Simulation summary

According to HSE06 hybrid DFT, Li incorporated on the Mg sublattice in Ga3Pd2RhMg3 (#189) (1 of 9 replaced) has a density of states N(E) averaged over approximately EF ± 0.4 eV of 0.335 states/eV per atom. According to SCAN, Cd incorporated on the Mo sublattice in scheelite-type MoBaO4 (#88) (1 of 4 replaced) has a total magnetic moment per cell of 4 μ_B and a largest local magnetic moment (spin contribution) of 0.752 μ_B. At the HSE06 hybrid DFT level, Zn2OSe (110) (#122) (3.6 Å thick film) shows a calculated Eg (direct) of 3.777 eV. At the WC level, CoHfSi (#62) shows a density of states N(E) averaged over approximately EF ± 0.4 eV of 0.681 states/eV per atom. According to PET-OMAD-S (machine-learned potential), a neutral Pt-on-Al antisite defect in AlPtHf (#157) (27-atom supercell, referenced to the pure elements) has an energy of formation of -0.30 eV. At the HSE06 hybrid DFT level, GaRhZr (10-10) (#189) (12.5 Å thick film) shows a calculated electronic band gap of 0.00 eV. According to HSE06 hybrid DFT, UO3 (100) (#19) (5.2 Å thick film) has an ionisation energy of 8.70 eV. At the DFT (PBEsol) level, MoVTi2C4 (#160) shows a V/N of 9.6 Å3/atom. At the r2SCAN meta-GGA level, Ru incorporated on the Co sublattice (site 3 of 4) in Co4Rh3 (#160) (Ru doping level: 25%) shows an a-axis length of 2.642 Å, a c-axis length of 44.59 Å, an average nearest-neighbor distance at the 12-coordinate dopant site of 2.622 Å and a per-atom volume change ΔV/V0 of 3.539 %. At the HSE06 hybrid DFT level, K incorporated on the Sr sublattice in ZnPdMgSr (#160) (1 of 13 replaced) shows a density of states N(E) averaged over approximately EF ± 0.4 eV of 0.422 states/eV per atom. At the r2SCAN meta-GGA level, a neutral H interstitial defect in Co4FeHf (#216) (24-atom simulation cell) shows a density of states N(E) averaged over approximately EF ± 0.4 eV of 0.885 states/eV per atom, a spin polarization around the Fermi energy of -57.76 %, a total magnetic moment per cell of 35.04 μ_B and a largest local magnetic moment (spin contribution) of 3.109 μ_B. According to DFT (PBEsol), a neutral Zn vacancy in ZnNiPt2 (#123) (32-atom supercell, referenced to the pure elements) (remark: doubtful: the cells may be in different spin or electronic states, so their differences needn't come from the stated change) has an energy of formation of 2.27 eV.